Simulation summary

Task: estimate the r²SCAN result for Ni at the Σ9 (114)[1-10] symmetric tilt grain boundary in bcc Mo (one solute atom per 0.84 nm²) (remark: this method missed its lab check).
Answer: E<sub>seg</sub>,min (from a bulk Mo substitutional site, negative if bound) -1.51 eV